DFT results

Q: What does MACE-MPA-0 (machine-learned potential) give for K2SiAsP in Ima2 (-1.6% uniaxial strain along [001])?
A: The total energy per atom referenced to zero strain is 0.742 meV/atom and the stress along the uniaxial loading direction (positive for tension) is -0.518 GPa.

Q: What does r²SCAN+rVV10 give for SiBi4Te7 in P-3m1 (+0.75% biaxial strain in the (0001) plane)?
A: The total energy per atom referenced to zero strain is 0.816 meV/atom and the mean biaxial stress (tension positive) is 0.531 GPa.

Task: estimate the SevenNet-0 (machine-learned potential) result for Ti5VAg8 in Cmmm (+2.4% biaxial strain in the (001) plane) (remark: not the ground state).
Answer: total energy per atom referenced to zero strain 8.259 meV/atom and mean biaxial stress (tension positive) 3.025 GPa

Q: What does MACE-MPA-0 (machine-learned potential) give for ordered Ni3Si0.5Ge0.5 in R-3m (+1.5% uniaxial strain along [0001], other dimensions held)?
A: The total energy per atom referenced to zero strain is 2.581 meV/atom and the stress along the uniaxial loading direction (positive for tension) is 4.859 GPa.

Q: What does EAM (force field) give for CuAl8 in I4/mmm (+2% biaxial strain in the (001) plane)?
A: The total energy per atom referenced to zero strain is 2.845 meV/atom and the mean biaxial stress (tension positive) is 1.448 GPa.

Task: estimate the DFT-PBEsol result for CuNbO3 in C2/m (+1.5% uniaxial strain along [001], other dimensions held).
Answer: total energy per atom referenced to zero strain 1.152 meV/atom and stress along the uniaxial loading direction (positive for tension) 2.688 GPa

Task: estimate the DFT-PBEsol result for ordered Hg0.6Zn0.4Se in Cm (+1% uniaxial strain along [100]).
Answer: total energy per atom referenced to zero strain 0.513 meV/atom and stress along the uniaxial loading direction (positive for tension) 0.663 GPa

Q: What does MACE-MPA-0 (machine-learned potential) give for Co2Pd2Cu3 in Imm2 (+1% uniaxial strain along [100])?
A: The total energy per atom referenced to zero strain is 0.581 meV/atom and the stress along the uniaxial loading direction (positive for tension) is 1.439 GPa.

Q: What does BLYP give for Y2AgCd in P4/mmm (+1.2% biaxial strain in the (001) plane) (remark: doubtful)?
A: The total energy per atom referenced to zero strain is 1.794 meV/atom.

Q: What does GFN1-xTB (tight binding) give for ordered Ga0.75Al0.25N in P3m1 (-0.8% uniaxial strain along [0001])?
A: The total energy per atom referenced to zero strain is 0.440 meV/atom and the stress along the uniaxial loading direction (positive for tension) is -1.401 GPa.

Q: What does PET-OMat-S (machine-learned potential) give for Cs2InBiBr6 in Fm-3m (+2% biaxial strain in the (001) plane, other dimensions held)?
A: The total energy per atom referenced to zero strain is 3.499 meV/atom and the mean biaxial stress (tension positive) is 0.601 GPa.

Q: What does rev-vdW-DF2 give for Sn3Br4I2 in P-3m1 (+1% biaxial strain in the (0001) plane)?
A: The total energy per atom referenced to zero strain is 0.558 meV/atom and the mean biaxial stress (tension positive) is 0.267 GPa.